| Compound | Space group | System | experiment | Theory | Remark | Result |
|---|---|---|---|---|---|---|
| Mg4ZnSiAl4 | Pmmm, #47 | 1 + 1 superlattice | - | DFT (PBEsol) | doubtful | density of states within about 0.4 eV of the Fermi level 0.374 states/eV per atom |
| LuSe2 | P4/nmm, #129 | - | a = 3.936, c = 8.147 Å (Cu2Sb type) | DFT (r2SCAN) | - | lattice constant a 4.017 Å; lattice constant c 8.160 Å; density 8.397 g/cm³; mean distance to the nearest neighbour 2.882 Å; mean distance from Lu to its 9 nearest neighbours 2.967 Å |
| Ca2Mn2SbAsH2 | P21/m | 2 + 2 superlattice | - | DFT (r2SCAN) | not the ground state | net moment 0.80 μB per atom |
| Al2SeSBrCl | Pm, #6 | 2 + 2 superlattice | - | HSE06+D3 | - | density 2.975 g/cm³; mean distance to the nearest neighbour 2.224 Å; lattice constant a 6.435 Å; lattice constant b 3.718 Å; lattice constant c 26.16 Å; β of the conventional cell 90.01 ° |
| Cr2Ir2CoNi | Pm, #6 | 1 + 1 superlattice | - | DFT (r2SCAN) | - | volume 11.9 Å³ per atom |
| LaYZn2As2O2 | P21/m, #11 | 2 + 2 superlattice | - | DFT (PBEsol) | - | median energy of the optical transitions 3.846 eV |
| SrCoPdGa | Pmm2, #25 | 1 + 1 superlattice | - | rMS-RPBEl | - | density of states within about 0.4 eV of the Fermi level 0.576 states/eV per atom; spin polarisation near the Fermi level -34.18 %; largest spin moment on one atom 1.437 μB |
| MnCoZn2 | P4/mmm, #123 | - | - | DFT (LDA) | - | net moment 1.03 μB per atom |
| IrTeF | P3m1 | - | - | PET-MAD-S 1.6+D3(BJ) (machine-learned potential) | - | volume 18.6 Å³ per atom |
| AgFeCl3I | P1 | - | - | hybrid DFT (HSE06) | - | energy of formation -0.85 eV per atom |
| Rb6TeSe5 | P31m, #157 | - | - | DFT (r2SCAN) | - | lattice constant a 9.486 Å; lattice constant c 6.296 Å; density 3.503 g/cm³; mean distance to the nearest neighbour 2.993 Å; mean distance from Rb to its 6 nearest neighbours 3.553 Å |
| MoWCr2Ni2 | Pmma | 2 + 2 superlattice | - | DFT (PBEsol) | - | computed band gap 0.00 eV |